compound; symmetry; case; functional; result
YbRe3O12; P63/m; -; r²SCAN; "G 9.0 GPa; Young's modulus 24.5 GPa; lateral contraction ratio ν 0.36; mass density 5.87 g/cc; bulk modulus 26.7 GPa; A^U 0.62"
BaTiP₂S₈; P-3; -; r²SCAN; "energy above hull (E_hull) 80 meV/atom; atomisation energy per atom 4.05 eV atom⁻¹; mass density 3.14 g/cc"
Li₂Ba₂PuO₆; R-3m; -; r2SCAN+U; magnetic moment per atom 0.00 μ_B/atom
RbNbMoO₆; P3; -; r²SCAN; "nearest-neighbour Mo–O distance 1.81 Å; nearest-neighbour Nb–O distance 1.87 Å; nearest-neighbour Rb–O distance 2.89 Å"
V5Mo4Cr2; P-1; -; r²SCAN; "smallest chromium–chromium separation d_min 2.51 Å; smallest vanadium–vanadium separation d_min 2.52 Å; nearest-neighbour V–Mo distance 2.57 Å"
BaMgPdSn2; I-4m2; -; r²SCAN; "intensity reflection coefficient at 450 nm 44 %; intensity reflection coefficient at 550 nm 48 %; intensity reflection coefficient at 633 nm 45 %; intensity reflection coefficient at 650 nm 45 %"
K₂InGa₃I₆; C2/m; -; r2SCAN+rVV10; "average K Bader charge 0.82 e; average In Bader charge 0.62 e; average Ga Bader charge 0.57 e; average I Bader charge -0.66 e"
CrFeRh; I4mm; -; r²SCAN; "imaginary dielectric function ε2 (interband only) at 0.5 eV 26; imaginary dielectric function ε2 (interband only) at 0.75 eV 38; imaginary dielectric function ε2 (interband only) at 1 eV 53; imaginary dielectric function ε2 (interband only) at 1.25 eV 41; imaginary dielectric function ε2 (interband only) at 1.5 eV 44; imaginary dielectric function ε2 (interband only) at 2 eV 37"
C₃₆H₂₆Cl₂N₂O₈; P-1; -; r2SCAN+rVV10; energy offset between the first and second valence bands 0.53 eV
C6H8N2O2S; P-1; -; r2SCAN+rVV10; "effective mass of holes in a direction inclined at 16° to [10−1] 18 mₑ; effective mass of holes in a direction inclined at 15° to [101] 25 mₑ"
La₂AuAl; P4/mmm; -; r²SCAN; atomic volume 27.4 Å3/atom
V₆CrSi; Pm-3; -; r²SCAN; "bare Drude plasma energy 2.35 eV; lowest volume plasmon energy Ep 21.44 eV; Q_LSP (−ε′/ε″) at 633 nm 0.13; solar absorptance of an opaque sample 34 %; T_lum (film thickness 10 nm) 14 %; mean interband ε″ (800–2500 nm) 76"
Na₃NpZr₂S₆; C2/m; 237Np nuclear gamma resonance (NGR) spectrum; r²SCAN; isomer shift at Np nuclei (NpAl₂ standard) 15 mm/s
Ta₆V₃Co₃C₂; Imm2; -; r²SCAN; "nearest-neighbour Ta–C distance 2.15 Å; nearest-neighbour V–Co distance 2.39 Å; smallest vanadium–vanadium separation d_min 2.51 Å"
ScCo₆Ge₆; P-62m; -; r²SCAN; "average Sc Bader charge 1.57 e; average Co Bader charge -0.19 e; average Ge Bader charge -0.07 e"
C₁₉H₁₅OP; P-1; -; r2SCAN+rVV10; effective mass of electrons 10.00 mₑ
C₈H₈Br₂N₂OSTe; P-1; -; r2SCAN+rVV10; effective mass of electrons 3.00 mₑ
LaMg6In2; P4/mmm; -; r²SCAN; "real relative permittivity (n² − k²) at 633 nm -17; imaginary permittivity ε″ at 633 nm 24"
AgCuCdSnSe₄; I-4; -; HSE06+SOC; effective mass of electrons 0.09 mₑ
VSn₂; I4/mcm; -; r²SCAN; "vanadium 3d occupation number per atom 4.0; centre of gravity of the occupied V 3d states with respect to the Fermi energy -1.47 eV; tin 5s occupation number per atom 1.5; centre of gravity of the occupied Sn 5s states with respect to the Fermi energy -7.01 eV; tin 5p occupation number per atom 2.6; centre of gravity of the occupied Sn 5p states with respect to the Fermi energy -3.04 eV"
Rh₄In₃Al; P4/mmm; -; r²SCAN; "perceptual lightness L* 75; color coordinate a* 0.00; colour coordinate b* 3; CIE 1976 a,b chroma 3"
Pd₄Au₃Ga; I4/mmm; -; r²SCAN; "plasma frequency ωp 4.14 eV; r.m.s. Fermi speed 7.83 ×10⁵ m/s; ρλ 24.2 ×10⁻¹⁶ Ω m²; minimum plasma frequency 4.05 eV; maximum plasma frequency 4.29 eV; ρλ product along the best axis 23.2 ×10⁻¹⁶ Ω m²"
EuMn2O3; P-3m1; -; r2SCAN+U; "perceptual lightness L* 44; color coordinate a* -4; colour coordinate b* -4; CIE 1976 a,b chroma 5"
Sc2InSn; P4/mmm; -; r²SCAN; "avg. Bader vol. (Sc) 13.9 Å3; avg. Bader vol. (In) 29.2 Å3; avg. Bader vol. (Sn) 32.5 Å3"